DFT results

Q: What does r2SCAN give for InAu₆Zr (C2/m, #12)?
A: The nearest neighbours (Au–Au) is 2.89 Å, the nearest neighbours (Zr–Au) is 2.91 Å and the nearest neighbours (Au–In) is 2.92 Å.

Task: estimate the r2SCAN result for Al₂CuRu (Cmme, #67).
Answer: plasma frequency 3.23 eV, rms Fermi velocity 3.19 ×10⁵ m/s, resistivity times mean free path 18.4 ×10⁻¹⁶ Ω m², lowest plasma frequency 2.93 eV, highest plasma frequency 3.53 eV and resistivity times mean free path along best axis 16.0 ×10⁻¹⁶ Ω m²

Task: estimate the r2SCAN result for V₂K₂Rb₂O₇ (C2/m, #12).
Answer: field gradient Vzz (K) -0.89 ×10²¹ V/m², field gradient's asymmetry (K) 0.91, quadrupole coupling size (K) 1.30 MHz, highest NQR line (K) 0.736 MHz, field gradient Vzz (V) 3.69 ×10²¹ V/m² and field gradient's asymmetry (V) 0.26

Task: estimate the r2SCAN+rVV10 result for C10H9ClCuN2O5 (C2/m).
Answer: electrons per atom (filled shells, N 2p) 3.4, band centre from the valence band top (filled shells, N 2p) -5.40 eV, electrons per atom (filled shells, H 1s) 0.6, band centre from the valence band top (filled shells, H 1s) -6.51 eV, electrons per atom (filled shells, Cu 3d) 9.2 and band centre from the valence band top (filled shells, Cu 3d) -2.26 eV

Task: estimate the r2SCAN result for In₂Mg₃Li₃ (R3m, #160).
Answer: colour CIELAB (L*) 86, colour CIELAB (a*) -5, colour CIELAB (b*) -5 and colour CIELAB (C*) 7

Task: estimate the r2SCAN + SOC result for AgGeO₅As (C2/c, #15).
Answer: r2SCAN gap with the coupling 1.03 eV

Q: What does r2SCAN + SOC give for CsRb2MnBr5 (I4/mcm)?
A: The magnetic anisotropy constant is -0.042 MJ/m³ and the magnetic anisotropy energy is -0.083 meV per magnetic atom.

Task: estimate the r2SCAN+rVV10 result for AlSO2Cl3 (P-1).
Answer: hole mass (at 13° from [111]) 4.0 m_e, hole mass (at 10° from [11−1]) 7.5 m_e and hole mass (at 5° from [1−10]) 12 m_e